Computed values

| Compound | Space group | Case | Method | Result |
|---|---|---|---|---|
| CoPdNi2Si8 | Cm | at 6 GPa | WC | calculated band gap 0.0 eV |
| TaMoSe<sub>2</sub>Te<sub>2</sub> | P-6m2, #187 | - | rev-vdW-DF2 | density 8.134 g/cm³; mean distance to the nearest neighbour 2.680 Å; lattice constant a 3.459 Å; lattice constant c 13.59 Å; mean distance from the Ta site to its 6 nearest neighbours 2.784 Å |
| FeGa2Te4 | P-42m | - | SCAN | largest spin moment on one atom 3.285 μB |
| MgZn<sub>5</sub>O<sub>6</sub> | P-3m1, #164 | uniaxial strain ε = -1% along [11-20] | PBE | mean transverse strain 0.311 % |